Computed values

rocksalt LaBi, at the lattice parameters of LaSb; DFT-PBE; density of electronic states g(E) within roughly 0.2 eV on either side of the Fermi level 0.149 states/eV per atom; arithmetic mean of the Voigt and Reuss shear moduli 28.78 GPa; modulus of elasticity (Hill average) 74.22 GPa; elastic stiffness c11 145.3 GPa; elastic stiffness c12 15.49 GPa; elastic stiffness c44 15.50 GPa
PdMg (P4/mmm, No. 123); DFT-PBEsol; D_calc 7.009 g cm⁻³; average nearest-neighbor distance ⟨d_NN⟩ 2.728 Å; lattice parameter a 3.024 Å; c-axis lattice parameter 3.386 Å; shortest interatomic distance involving Pd 2.728 Å [expt.: a = 3.03 Å (CuAu I type (L1_0), primitive tetragonal cell)]
Cu6TeSe5 (P3m1); DFT (LDA) (remark: doubtful: it includes the strain energy of another functional's geometry); ΔE_f 0.07 eV atom⁻¹
cotunnite-type SnCl2 (Pnma, No. 62), +4.5% biaxial strain in (100), no Poisson relaxation; rev-vdW-DF2; direction-averaged hole mass m_h (harmonic mean) 1.356 mₑ; strain energy 13.15 meV atom⁻¹; mean biaxial stress (tension positive) 1.826 GPa
InGa4 (P4/nbm, No. 125); DFT-PBEsol; c-axis lattice parameter 6.324 Å; D_calc 6.505 g cm⁻³; average nearest-neighbor distance ⟨d_NN⟩ 2.692 Å
β1-PdZn, -1.6% strain applied along the [001] axis; PET-MAD-S 1.6 (machine-learned potential); minimum optical phonon frequency ω_min at the Γ point (imaginary modes negative) 182.2 cm-1
Y2O2Se (P-3m1, No. 164), +2% strain applied along the [0001] axis; SevenNet-l3i5 (machine-learned potential); V/N 17.8 Å³ per atom
GeCo (Pm-3m, No. 221), spins antiparallel between neighbouring (111) planes; DFT-PBE; max. atomic spin moment m_s 0.000 μ_B; energy difference ΔE relative to the calculation started from ferromagnetic (FM) order 66.32 meV per Co atom